Simulation summary

Calculations on a Va_{Ga}× center (9-fold site) in PdGa5 (I4/mcm, #140) (palladium-rich, 24 atoms/cell) with PBE (remark: doubtful: it includes the strain energy of another functional's geometry) yield a defect formation energy of 0.14 eV.

Calculations on a Va_{Si}× center in thortveitite-type indium disilicate (33-atom supercell, referenced to the pure elements) with MACE-MPA-0+D3(BJ) (machine-learned potential) yield a defect formation energy of 14.90 eV.

With LDA, we obtain for a neutral Al vacancy (next to 1 Al and 3 Te) in Al2TeSe (R3m) (28-atom cell, from the pure elements) (remark: doubtful: it includes the strain energy of another functional's geometry) a defect formation energy of 1.93 eV.

With rev-vdW-DF2, we obtain for a neutral S interstitial in TaWS2Se2 (P3m1) (24-atom cell, from the pure elements) (remark: doubtful: it includes the strain energy of another functional's geometry) a defect formation energy of 1.56 eV.

With revPBE, we obtain for a Va_{Zr}× center in tetragonal zirconium dioxide (zirconium-rich, 24 atoms/cell) (remark: doubtful: it includes the strain energy of another functional's geometry) a defect formation energy of 15.43 eV.

Calculations on a Va_{Ca}× center (4-fold site) in Ca3SnH2 (Cmcm, #63) (24-atom supercell, referenced to the pure elements) with PBEsol yield a defect formation energy of 3.47 eV.

With LDA, we obtain for a Va_{O}× center in magnesium oxide (Fm-3m, #225) (oxygen-rich, 32 atoms/cell) (remark: doubtful: it includes the strain energy of another functional's geometry) a defect formation energy of 7.54 eV.

With PBE+rVV10L, we obtain for a Va_{N}× center in ordered Sc0.5In0.5N (R-3m, #166) (28-atom supercell, referenced to the pure elements) (remark: doubtful: it includes the strain energy of another functional's geometry) a defect formation energy of 2.81 eV.

Calculations on a Va_{Si}× center (next to 1 Ge and 3 Si) in Sn6Ge3Si5 (P1, #1) (28-atom supercell, referenced to the pure elements) with MACE-MPA-0 (machine-learned potential) yield a defect formation energy of 1.25 eV.

With PW91, we obtain for a Va_{Cd}× center (site 3 of 3) in ordered Mg0.5Cd0.5 (P3m1, #156) (magnesium-rich, 24 atoms/cell) (remark: doubtful: it includes the strain energy of another functional's geometry) a defect formation energy of 0.68 eV.

With PBEsol, we obtain for a Va_{V}× center in HfVN2 (P3m1, #156) ((0001) biaxial strain ε = +2.4%, 36-atom cell, relative to the pure elements) a defect formation energy of 2.39 eV.

Calculations on a Si_{C}× center (site 2 of 3) in ordered Sn0.2Si0.8C (I-4m2, #119) (50-atom supercell, referenced to the pure elements) with PBEsol yield a defect formation energy of 3.09 eV.